Simulation summary

Formula  Space group  Method  N(E) within ~0.2 eV of E$_{F}$ [states/eV per atom]  Average band velocity magnitude at E$_{F}$ [10⁵ m/s]
delta′-NbN  P6$_{3}$/mmc, hexagonal  r²SCAN-L  0.193  4.228